{"compound": "bare Ge(100) slab with p(2×2) dimer buckling", "system": "surface Ge atom (bonded to 3 Ge, and to N of the adsorbate; 0.6 Å below the adsorbate-free surface's top heavy atom) beside the adsorbed product of the step SiH(NMe2)3 → SiH(NMe2)2* + NMe2*, areal coverage of 0.78 per square nanometer", "method": "HSE06 ΔSCF on r2SCAN+rVV10 geometries", "remark": "its lab check passed, but had no case like this; a 3p hole stands in for the 3d one; the product may have lower forms", "Ge 3d5/2 BE (vs. E_vac of the adsorbate-free surface, one-point calibration to experiment) [eV]": 34.34, "binding energy offset of the germanium 3d5/2 photoemission peak from the substrate's own peak [eV]": 0.52}